Calculated properties

tetragonal Cd2PbSiP4 (space group I-42m)
functional: LDA
calculated Eg: 0.0 eV

orthorhombic Ru3Pd3Al5In (space group Cmm2)
functional: r2SCAN
average volume per atom: 14 Å³ per atom